Computed values

According to r2SCAN+rVV10, the (30-1) surface of Cu2ZnSiTe2Se2 (C2) has a surface energy per unit area of 0.55 J/m².

According to DFT (r2SCAN), a (104) slab of erbium copper germanide (ErCu2Ge2) (I4/mmm) has a surface energy per unit area of 1.17 J/m².

At the DFT (r2SCAN) level, the intermetallic Pd5Au2Ga(114) surface (I4/mmm) shows a surface energy per unit area of 1.29 J/m².

At the DFT (r2SCAN) level, the ilmenite-type LiAsO3(0001) surface shows a surface energy per unit area of 0.29 J/m².

At the DFT (r2SCAN) level, the BaSi7P10(010) surface (P1) (remark: may be polar) shows a surface energy per unit area of 0.84 J/m².

According to DFT (r2SCAN), a (001) slab of zirconium tantalum nitride (ZrTaN2) (P4/mmm) has a surface energy per unit area of 1.51 J/m².

According to r2SCAN+rVV10, a (001) slab of lithium barium tantalum oxide (Li2BaTa2O7) (I4/mmm) has a surface energy per unit area of 1.02 J/m².

At the r2SCAN+rVV10 level, the (110) surface of Li2TlBr5 (Cm) (remark: perhaps lowered by a distortion) shows a surface energy per unit area of 0.14 J/m².